Computed values

C₄Si₃Sn (P-43m, No. 215), uniaxial ε_[111] = +1%, ε⊥ = 0
functional: GGA-PBEsol
E_strained − E_unstrained: 1.564 meV per atom
uniaxial normal stress (compression negative): 4.404 GPa